First-principles data

r²SCAN+rVV10 predicts that Fm-3m Th(100) on Amm2 BaTiO3(100) has a shortest distance across of 2.39 Å and an interface dipole of -0.794 eV. r²SCAN+rVV10 gives SrTiO3(100) with a Co2MnGe(110) overlayer, fit 3 a shortest distance across of 2.03 Å and an interface dipole of 0.593 eV. r²SCAN+rVV10 gives cubic C(100) with a BaMoO4(001) overlayer a shortest distance across of 1.40 Å. r²SCAN+rVV10 gives SiC(100) [F-43m] with a SrTiO3(100) overlayer, fit 2 a shortest distance across of 1.66 Å. r²SCAN+rVV10 predicts that Fm-3m Au(110) on Pm-3m CsPbBr3(110), fit 2 has a shortest distance across of 2.57 Å and an interface dipole of 0.407 eV. r²SCAN+rVV10 gives Ge3N4(10-10) with an Au(110) overlayer a shortest distance across of 2.14 Å and an interface dipole of -0.409 eV. r²SCAN+rVV10 predicts that LiBr(100) with a ZrGe2(010) overlayer has a shortest distance across of 2.77 Å and an interface dipole of 0.407 eV. r²SCAN+rVV10 predicts that B6P(01-12) with an Ir(110) overlayer has a shortest distance across of 2.00 Å and an interface dipole of 0.269 eV. r²SCAN+rVV10 predicts that cubic ZnS(110) with a Zn(0001) overlayer, fit 4 has a shortest distance across of 2.39 Å and an interface dipole of -0.491 eV. r²SCAN+rVV10 predicts that Fm-3m Pt(110) on Fd-3m Si(110), fit 4 has a shortest distance across of 2.24 Å and an interface dipole of 0.528 eV. r²SCAN+rVV10 predicts that BaSe(100) with a ZrN(100) overlayer has a shortest distance across of 3.03 Å and an interface dipole of 0.0574 eV. r²SCAN+rVV10 predicts that P-3m1 TiTe2(0001) on Fm-3m NaH(100) has a shortest distance across of 3.28 Å and an interface dipole of 0.604 eV. r²SCAN+rVV10 predicts that trigonal SiO2(10-10) with a BeO(0001)B overlayer, fit 4 has a shortest distance across of 1.47 Å. r²SCAN+rVV10 predicts that Pm-3m BaNbO3(100) on Fm-3m MgO(100) has a shortest distance across of 2.15 Å and an interface dipole of 0.346 eV. r²SCAN+rVV10 predicts that P6/mmm BaAg5(0001) on Fm-3m MgO(100), fit 2 has a shortest distance across of 2.62 Å and an interface dipole of 1.28 eV. r²SCAN+rVV10 predicts that SrO(100) with a Zr(10-10) overlayer has a shortest distance across of 2.14 Å and an interface dipole of 3.19 eV. r²SCAN+rVV10 gives P6/mmm ZrB2(0001) on P3121 AlAsO4(0001) a shortest distance across of 2.03 Å. r²SCAN+rVV10 gives cubic ZnS(110) with a hexagonal C(0001) overlayer a shortest distance across of 3.35 Å and an interface dipole of -0.242 eV. r²SCAN+rVV10 gives Pm-3m NdCd(110) on Fm-3m CdF2(110) a shortest distance across of 2.32 Å and an interface dipole of -0.343 eV. r²SCAN+rVV10 predicts that SnO2(110) with an AuSn(10-11) overlayer has a shortest distance across of 2.12 Å and an interface dipole of -1.60 eV. r²SCAN+rVV10 gives Li3Sb(100) with a TiN(100) overlayer a shortest distance across of 1.96 Å and an interface dipole of 0.432 eV. r²SCAN+rVV10 gives P63/mmc Ta2GaC(0001) on P42/mnm MgF2(101) a shortest distance across of 2.20 Å and an interface dipole of 0.944 eV. r²SCAN+rVV10 predicts that InF3(10-14) with a V3Sn(100) overlayer has a shortest distance across of 1.89 Å and an interface dipole of -2.71 eV. r²SCAN+rVV10 gives SiC2N4(100) with a ZnWO4(010) overlayer a shortest distance across of 1.71 Å.